tetragonal Nb₄N₃ in I4/mmm, no. 139, diffusion of interstitial Al by PBEsol on r²SCAN geometries (remark: not checked against measurements) → migration barrier (within the (001) plane) 3.21 eV, upper bound on the migration barrier (in all three dimensions) 4.53 eV, solution energy at the highest saddle (against bulk Al) 7.98 eV